DFT results

1. alpha-quartz SiO₂, Oᵢ-P_Si complex, spin state with total moment 1 μB for defect charge 0 and 0 μB for defect charge -1, metastable form of the defect at charge 0: DD-r2SCAN generalised configuration coordinate offset ΔQ between the 0 and -1 charge states 4.66 amu^½ Å, maximum atomic displacement between charge states 0 and -1 0.58 Å